First-principles data

Calculations on the (010) surface of RhNiCu2 [C2/m] (7.7 Å film) with PBEsol yield a surface energy σ of 2.4 J/m². With AM05, we obtain for Hg substituting for Al in FeCoAl2 [P4/mmm] (under +2.25% of biaxial strain in the (001) plane, 25% Hg) a density of states within about 0.4 eV of the Fermi energy of 0.964 states/eV per atom, a near-E_F spin polarization of -42.17 %, a net spin magnetic moment per cell of 2.25 Bohr magnetons and a largest local magnetic moment (spin contribution) of 1.188 Bohr magnetons. With r2SCAN, we obtain for Se on the As site (site 2 of 2) in InGa₂P₂As [P3m1] (1 of 6 replaced) a cell length a of 4.034 angstrom, a unit-cell parameter c of 19.70 angstrom, an average of the 4 shortest interatomic distances from the doping site of 2.616 angstrom and a ΔV/V (per-atom volumes) of 1.136 %. With PET-OMat-S (machine-learned potential), we obtain for the (110) surface of YScCu₂ [P4/mmm] (7.0 Å slab) a surface energy σ of 1.0 J/m². Calculations on a neutral N vacancy in Zr₄InGeN₂ [P6̄m2] (32 atoms per supercell, pure elements as reference) with r2SCAN yield a formation energy of 4.4 eV. With r2SCAN, we obtain for a neutral C interstitial in Fe4NiGa2 [R-3m] (28-atom cell, from the pure elements) a formation energy of 1.7 eV. With TM, we obtain for the (112̄0) surface of SnHgS₂ [P3̄m1] (3.6 Å slab) an ionisation energy of 4.9 eV. With PBEsol, we obtain for Ti on the Zr site in Zr₂Rh₂Ag [P4/mbm] (1 of 12 replaced) a density of states within about 0.4 eV of the Fermi energy of 0.702 states/eV per atom.